Simulation summary

Calculations on I4/mmm NbGa3(101) on P63/mmc AgCoO2(0001) with r²SCAN+rVV10 (remark: this method failed a lab check: work of separation) yield a separation work of 3.07 J/m².